First-principles data

Crystal; Symmetry; Theory; Calculated energy gap [eV]
monoclinic Zn₃P₂O₈; C2/c; hybrid DFT (HSE06); 5.54